Simulation summary

r2SCAN+rVV10 run on SiO2 glass of ordinary density modelled by the bond-switching method, one N2 molecule, at one cell's lowest site, centred 3.25 Å from the nearest atom of the undisturbed glass, closest contact N to O 3.13 Å, at rest (remark: the glass is a bond-switching model) finished: guest harm. vib. freq. (highest, glass fixed) = 2500 cm-1, 2nd highest guest harmonic frequency in the frozen-host approximation = 110 cm-1, 3rd highest harmonic frequency of the guest (host atoms fixed) = 100 cm-1, 4th largest harmonic wavenumber of the guest species with the host immobilized = 80 cm-1, 5th largest harmonic wavenumber of the guest species with the host immobilized = 60 cm-1